Crystal; System; Method; Remark; Greatest depth of the Ar (below the host's highest atom, negative above it) [Å]; Closest approach of the projectile to any H atom [Å]; Closest approach of the projectile to any O atom [Å]; Closest approach of the projectile to any Si atom [Å]
(101) face of α-cristobalite SiO2 hydroxylated with 4.9 single Si–OH per square nanometre; one impact of a neutral 25 eV Ar atom, incident along the normal, aimed at a point 0.1 Å from the highest Si atom, on a line that passes 0.87 Å from O at the top and 1.68 Å from H 0.1 Å above the top, slab at 0 K; r2SCAN molecular dynamics; one trajectory, not a mean; 0.14; 2.17; 1.72; 1.91